Formula  Space group  Case  Functional  Result
Al2NP  R3m  -3.6% biaxial strain in the (0001) plane  r2SCAN+D3(BJ)  volume 14.0 Å³/atom
Y6Si3TeS2  C2/m  -  rSCAN  density of states within about 0.4 eV of the Fermi level 0.234 states/eV per atom
Pd3Cu2Ge  Cmmm  -  r2SCAN+SOC  calculated band gap 0.00 eV
ordered LiMg0.5Zn0.5H3  R3  at 12 GPa  N12  volume 7.1 Å³/atom